DFT results

BiMgLi₂ in No. 123, In_Bi, 1-in-8 replacement / r2SCAN / unit cell dimension a: 4.357 Å / c lattice constant: 4.382 Å / mean dopant-site bond length (CN = 12): 3.091 Å / ΔV_atom/V_atom: -0.462 %
NbTi₂CN₂ in No. 156 / PBE / unit cell dimension a: 3.065 Å / c lattice constant: 7.513 Å
GaIn₄P₅ in No. 44 / PBEsol / unit cell dimension a: 4.089 Å / unit-cell edge length b: 20.48 Å / c lattice constant: 5.792 Å / crystallographic density D_x: 4.682 g cm⁻³ / nearest-neighbor distance averaged over all atoms: 2.470 Å / average nearest-neighbor distance around P (CN = 4): 2.509 Å
MoWN₂ in No. 25 / PBE / unit cell dimension a: 2.869 Å / unit-cell edge length b: 2.878 Å / c lattice constant: 4.976 Å
AgSe in F-43m / PBEsol / unit cell dimension a: 5.841 Å
Ga₄Se₃S in No. 156, As_S, 1-in-4 replacement / PBE+D3(BJ) / unit cell dimension a: 3.769 Å / c lattice constant: 15.41 Å / mean dopant-site bond length (CN = 3): 2.434 Å / ΔV_atom/V_atom: -0.384 %
ZnCdSSe in No. 156, In_Zn (next to 4 S), doped with 25% indium / PBE / unit cell dimension a: 4.175 Å / c lattice constant: 13.88 Å / mean dopant-site bond length (CN = 4): 2.657 Å / ΔV_atom/V_atom: 5.499 %
Si₂CGe in No. 156 / r2SCAN / unit cell dimension a: 3.466 Å / c lattice constant: 11.73 Å
GaAu, (001)-oriented film, thickness t ≈ 9 Å / PBEsol / unit cell dimension a: 3.656 Å / unit-cell edge length b: 6.032 Å / nearest-neighbor distance averaged over all atoms: 2.607 Å / distance between the outermost atomic planes: 8.498 Å
CsCl-type LiAg in No. 221 / r2SCAN / unit cell dimension a: 3.127 Å / crystallographic density D_x: 6.234 g cm⁻³ / nearest-neighbor distance averaged over all atoms: 2.708 Å / average nearest-neighbor distance around Li (CN = 8): 2.708 Å; vs experiment: a = 3.174 Å (cubic), density = 5.99 g/cm³ (CsCl type)
Si6C5Ge in Pmm2, Ga substituting for Si (site 2 of 4), 4.17% Ga / r2SCAN / unit cell dimension a: 3.115 Å / unit-cell edge length b: 9.823 Å / c lattice constant: 4.580 Å / mean dopant-site bond length (CN = 3): 1.994 Å / ΔV_atom/V_atom: 0.409 %
Hg2SSe in P3m1 / PBE / unit cell dimension a: 4.337 Å / c lattice constant: 7.104 Å